First-principles data

r²SCAN predicts that InSbO4 [P-421m] (no spin) has a ΔH_f of -1.71 eV/atom.

r²SCAN+U predicts that Ac2FeAlO6 [R32] has a ΔH_f of -3.26 eV/atom.

r²SCAN+rVV10 predicts that Bi4TeS5 [Pmc21] has a ΔH_f of -0.40 eV/atom.

r²SCAN+rVV10 gives Nb3VSe8 [R3m] a ΔH_f of -0.97 eV/atom.

r²SCAN gives Rb2K2ZrPo4 [P-42c] a ΔH_f of -1.06 eV/atom.

r²SCAN+rVV10 gives CuInGe2P4 [I-42m] a ΔH_f of -0.15 eV/atom.

r²SCAN predicts that Ge2MoO7 [C2] has a ΔH_f of -1.79 eV/atom.

r²SCAN predicts that SrV3NSe4 [Amm2] has a ΔH_f of -1.12 eV/atom.

r²SCAN+rVV10 predicts that Zn2OTe [P-4m2] has a ΔH_f of -0.78 eV/atom.

r²SCAN gives Mg2SbN3 [Cmme] (no spin) a ΔH_f of -0.42 eV/atom.

r²SCAN+rVV10 gives GaSn3As5 [P-4] a ΔH_f of -0.14 eV/atom.

r²SCAN+rVV10 gives BiRhRuO6 [P1] a ΔH_f of -1.10 eV/atom.

r²SCAN predicts that YGaO2 [P-3m1] has a ΔH_f of -2.57 eV/atom.

r²SCAN gives LiTi(CN2)2 [Pbcn] a ΔH_f of -0.64 eV/atom.

r²SCAN gives D8₈ Mn5Si3 a ΔH_f of -0.38 eV/atom. As measured, it has a formation enthalpy of -231 kJ/mol (298 K).

r²SCAN+rVV10 predicts that PtSnS2 [P1] has a ΔH_f of -0.51 eV/atom.

r²SCAN gives ZrMo3B2C2 [Amm2] a ΔH_f of -0.49 eV/atom.

r²SCAN+rVV10 gives YMgCH [Pnma] a ΔH_f of -0.17 eV/atom.

r²SCAN gives Sr5O3 [P21/m] a ΔH_f of -2.17 eV/atom.

r²SCAN gives LiBe2AlO4 [R3m] a ΔH_f of -2.95 eV/atom.

r²SCAN+rVV10 gives In3As4F9 [R-3m] a ΔH_f of -1.90 eV/atom.

r²SCAN gives Mo6AgC [Cm] a ΔH_f of 0.02 eV/atom.

r²SCAN predicts that CuMnN [P4/mmm] has a ΔH_f of -0.25 eV/atom.

r²SCAN+rVV10 predicts that CaMg3Te4 [P4/mmm] has a ΔH_f of -1.20 eV/atom.